Sc4AlInN6 (C2/m), (010) surface, 14.1 Å film by DFT-PBEsol => average nearest-neighbor distance 2.109 angstrom, separation of the film's two opposite outermost atomic planes 12.38 angstrom, shortest interatomic distance 1.966 angstrom
LaNi4Al (P-6m2), In substituting for Al, 1 in 6 by PET-MAD-S 1.6 (machine-learned potential) => substitutional energy 1.06 eV
fcc NiH, neutral B interstitial, 32-atom cell by DFT-PBEsol => electronic DOS in a window of about ±0.4 eV centered on the Fermi energy 0.360 states/eV per atom
SnGe₂SeTe₂ (No. 8) by DFT (r2SCAN) => calculated widest gap in the density of states around EF 0.479 eV, calculated energy of the lowest unoccupied state relative to the highest occupied state 0.479 eV
Hf2CN (C2/m), (100) surface, 4.9 Å film by DFT-PBEsol (remark: doubtful: it includes the strain energy of another functional's geometry) => E_surf 3.78 J m⁻²
Y2PtNiBi2 (R3m) by DFT-PBE => unit-cell parameter a 4.687 angstrom, c-axis length 22.96 angstrom
InGaSb₂(010) (No. 8), 11.6 Å film by DFT-PBE => workfunction 4.32 eV
MoCrSi2 (P21) by SevenNet-0 (machine-learned potential) => incompressibility 177 GPa
HfWC(112̄0) (No. 156), 7.7 Å film by DFT (LDA) => calculated E_gap 0.00 eV
Pt₂SSe₃ (No. 156), neutral S-site vacancy, 24-atom cell by PBE+D3(BJ) => electronic DOS in a window of about ±0.4 eV centered on the Fermi energy 0.309 states/eV per atom
AlGaZnO₄ (No. 160), substitutional N impurity at the O site (next to 3 Ga), 6.25% N by LDA+U => net spin magnetic moment per cell 1 Bohr magnetons, maximum site-projected spin moment 0.498 Bohr magnetons
Cs₄NaLiSb₂Cl₁₂ (No. 139) by MACE-MPA-0 (machine-learned potential) => ΔHf -1.65 eV/atom
HfAl(112̄0) (No. 187), 10.7 Å film by RPBE (remark: doubtful: it includes the strain energy of another functional's geometry) => E_surf 1.28 J m⁻²
Ni2SeTe (P4mm) by PBE+D3(BJ) => elastic stiffness c13 30.85 GPa, elastic stiffness c33 78.85 GPa, elastic stiffness c44 28.87 GPa, ν (Hill average) 0.262
Ga₃AlAs₂PSb (No. 6) by PBE+D3 => calculated E_gap 0.37 eV
Ti4PdPt3Ge4 (P-43m), neutral Pd-on-Ge antisite, 24-atom cell, from the pure elements by vdW-DF-C09 (remark: doubtful: it includes the strain energy of another functional's geometry) => energy of formation 2.51 eV
BiSbTe3 (R-3m), sheet, 3 layers by r²SCAN+D4 (remark: doubtful) => EA 4.34 eV
TiGe₃O₈ (No. 44) by DFT (LDA) => crystal density 5.031 g/cm^3, average nearest-neighbor distance 1.799 angstrom, unit-cell parameter a 3.708 angstrom, lattice parameter b 8.279 angstrom, c-axis length 8.467 angstrom, average distance between Ti and its 4 nearest neighbours 1.839 angstrom
ZrSn2GeO8 (Pm) by rSCAN (remark: doubtful: it includes the strain energy of another functional's geometry) => mixing energy relative to Sn₃GeO₈ and Zr₃GeO₈ in the P2/m structure 4.634 meV atom⁻¹
WMo₃S₂Te₆ (No. 187), substitutional I impurity at the S site, 1 in 6 by DFT-PBE (remark: doubtful) => net spin magnetic moment per cell 0.000 Bohr magnetons, maximum site-projected spin moment 0.000 Bohr magnetons
FePtNi(112̄0) (No. 156), 4.0 Å film by DFT (r2SCAN) => workfunction 4.52 eV
GaAl₇As₄Sb₄ (No. 1), neutral As antisite on the Sb site (site 2 of 4), 32-atom cell by DFT (r2SCAN) => calculated widest gap in the density of states around EF 0.969 eV, calculated energy of the lowest unoccupied state relative to the highest occupied state 0.969 eV
TiNbB₂(010) (No. 38), 4.9 Å film by DFT-PBE => electronic DOS in a window of about ±0.2 eV centered on the Fermi energy 0.995 states/eV per atom
PdCd₃ (No. 221) by DFT (LDA) => Fermi velocity averaged over the Fermi surface 11.66 10⁵ m/s